Calculated properties

Calculations on v_{In}[0] (site 2 of 3) in ordered In1.5Al0.5O3 [R3] (40-atom cell, μi = μi(pure element)) with PET-OMat-S (machine-learned potential) yield a formation energy of 7.3 eV.